Calculated properties

PBEsol gives Si: silicon with 1 C, 1 F and 1 H added, and 3 Si removed, in charge state −1, structure 4805cc a total energy change from the initial state of -2.04 eV.

PBEsol predicts that HfO2: polar orthorhombic HfO2 with 2 La and 2 H added, and 2 Hf and 1 O removed, in charge state −2, structure d4f65c has a total energy change from the initial state of -4.60 eV.